1. tetragonal CaCu6As4 in I4/mmm: r2SCAN colour CIELAB (L*) 68, colour CIELAB (a*) 3, colour CIELAB (b*) 2, colour CIELAB (C*) 4